Computed values

Ga5 O14 Y3 Zr1 (space group P321, no. 150)
functional: DFT-r2SCAN
powder d: 1.33 pm/V
largest d with pump and harmonic polarised alike: 1.93 pm/V
Miller ratio: 0.060 pm/V

B2 H11 Li1 N2 (space group P2<sub>1</sub>/c, no. 14)
functional: r2SCAN+rVV10
highest phonon frequency: 3511 cm-1
mean phonon frequency: 1226 cm-1
Debye temperature of the mean phonon frequency: 2353 K
widest phonon gap: 894 cm-1
zero point energy: 228.1 meV/atom
isochoric specific heat at 298 K: 2.18 J/(g K)

Ba1 Co1 O8 P2 (space group R-3, no. 148)
functional: r2SCAN+U
remark: without LO-TO splitting
top optical phonon: 1108 cm⁻¹

Ge1 In1 Li1 O4 (space group Pnma, no. 62)
functional: DFT-r2SCAN
highest polar longitudinal frequency: 854 cm-1

Cd1 Mg1 Te2 (space group Amm2, no. 38)
functional: r2SCAN+rVV10
highest phonon frequency: 283 cm-1
highest longitudinal phonon frequency at gamma: 278 cm-1
mean phonon frequency: 128 cm-1
Debye temperature of the mean phonon frequency: 245 K
widest phonon gap: 45 cm-1
zero point energy: 23.8 meV/atom

La2 O7 Si2 (space group C2/m, no. 12), electrons as charge carriers
functional: HSE06 + spin-orbit coupling
Seebeck coefficient at 300 K (doping 1e+19 per cm³): -231 μV/K
Seebeck coefficient at 300 K (doping 1e+20 per cm³): -82 μV/K
Seebeck coefficient at 300 K (doping 1e+21 per cm³): -54 μV/K

B8 AlAs
functional: DFT-r2SCAN
highest phonon frequency: 410 cm-1
mean phonon frequency: 188 cm-1
Debye temperature of the mean phonon frequency: 362 K
widest phonon gap: 0 cm-1
zero point energy: 35.0 meV/atom
isochoric specific heat at 298 K: 0.453 J/(g K)
measured: AlAs (cubic, F-43m): Debye temperature 417 K (300 K)

CoSbS (space group P213)
functional: DFT-r2SCAN
remark: signs depend on the cell's orientation
second-harmonic coefficient (d14): -57.2 pm/V

Bi1 I1 Te1 (space group P3m1, no. 156)
functional: r2SCAN+rVV10
rms displacement along one axis at 298 K (Bi): 0.133 Å
rms displacement along one axis at 298 K (Te): 0.131 Å
rms displacement along one axis at 298 K (I): 0.143 Å

Cu1 Ni1 O12 V4 (space group C2, no. 5), 300 K
functional: r2SCAN+U
median free path (heat carriers): 9.4 nm
median speed (heat carriers): 2.6 km/s
median lifetime (heat carriers): 3.4 ps

K3BaCu7S6 (space group C2/m)
functional: r2SCAN + spin-orbit coupling
remark: The undoped crystal's own electrons and holes change the coefficient by 10 μV/K or more up to 10¹⁸ per cm³ at 300 K, up to 10¹⁹ at 600 K and up to 10²⁰ at 900 K, and the second set's often at heavier doping and lower temperature too. Those values, of which some even have their sign reversed, hang on the gap, and on giving electrons and holes the same relaxation time. r2SCAN usually makes a gap too narrow. HSE06 gives these bands a gap of 1.12 eV
undoped Seebeck coefficient (best conducting, 300 K): -227 μV/K
undoped Seebeck coefficient (best conducting, 600 K): -136 μV/K
undoped Seebeck coefficient (best conducting, 900 K): -107 μV/K
undoped Seebeck coefficient (second, 300 K): -222 μV/K
undoped Seebeck coefficient (second, 600 K): -129 μV/K
undoped Seebeck coefficient (second, 900 K): -100 μV/K

Al2 Ga3 La3 O14 Sn1 (space group P321, no. 150)
functional: DFT-r2SCAN
isochoric specific heat at 298 K: 0.420 J/(g K)

CsGeTaS5 (space group P-1), electrons
functional: r2SCAN + spin-orbit coupling
remark: The undoped crystal's own electrons and holes change the coefficient by 10 μV/K or more up to 10¹⁸ per cm³ at 900 K, and the second set's often at heavier doping and lower temperature too. Those values hang on the gap, and on giving electrons and holes the same relaxation time. r2SCAN usually makes a gap too narrow. HSE06 gives these bands a gap of 1.70 eV
Seebeck coefficient at 900 K (doping 1e+18 per cm³): -627 μV/K
Seebeck coefficient at 900 K (doping 1e+19 per cm³): -442 μV/K
Seebeck coefficient at 900 K (doping 1e+20 per cm³): -245 μV/K
Seebeck coefficient at 900 K (doping 1e+21 per cm³): -54 μV/K

Sb1 Si1 Te3 (space group R-3, no. 148)
functional: r2SCAN+rVV10
vibrational free energy (50 K): 24 meV/atom
vibrational free energy (100 K): 17 meV/atom
vibrational free energy (200 K): -11 meV/atom
vibrational free energy (298 K): -50 meV/atom
vibrational free energy (600 K): -212 meV/atom
vibrational free energy (1000 K): -487 meV/atom

BiSnSbO6 (space group P-31c)
functional: DFT-r2SCAN
energy above hull: 29 meV/atom
cohesive energy: 4.40 eV/atom
density: 7.34 g/cm³
formation energy with spin-orbit coupling: -1.536 eV/atom

Cl6 In1 Na3 (space group P-31c, no. 163), 300 K
functional: r2SCAN+rVV10
cubic forces at classical thermal displacements percent of harmonic: 28
four phonon percent of heat carrying phonons scattering: 14
tunnelling percent of conductivity: 31